Simulation summary

* orthorhombic K$_4$OBrCl in Cmcm: r²SCAN+rVV10 electron effective mass along c 0.44 m₀, electron m* (∥ a) 0.44 m₀, electron effective mass along b 0.51 m₀
* monoclinic Ta$_2$PdSe$_4$S$_2$ in C2/m: r²SCAN+rVV10 elastic modulus c$_{44}$ 17.1 GPa, elastic modulus c$_{55}$ 17.9 GPa, elastic modulus c$_{66}$ 9.7 GPa, elastic modulus c$_{15}$ 2.2 GPa, elastic modulus c$_{25}$ 3.7 GPa, elastic modulus c$_{35}$ 22.4 GPa